DFT results

Calculations on the band of the rock of CH3 bonded to C (mixed with the rock of CH3 bonded to N; C-C stretch of CH3 bonded to C; the highest in wavenumber of 3 such; 3 modes per cell) at the reacting site before the step O-H* + O-Hf(NEtMe)3* → (O)2Hf(NEtMe)2* + HNEtMe (earlier: Hf(NEtMe)4 binds at O-H and loses NEtMe as HNEtMe) on amorphous SiO$_2$ surface with 4.1 OH groups per nm² (1.5 nm² cell) with PBEsol (remark: such values missed their lab check in r2SCAN+rVV10; one small patch, and a learned potential made the glass) yield an intensity-weighted mean harmonic frequency of 1046 cm⁻¹.